Calculated properties

Crystal, Symmetry, Method, Colour CIELAB (L*), Colour CIELAB (a*), Colour CIELAB (b*), Colour CIELAB (C*)
AgPd5La2, I4/mmm, DFT (r2SCAN), 77, -4, 3, 5
AgBaS2, P4/mmm, r2SCAN+rVV10, 64, 6, 41, 41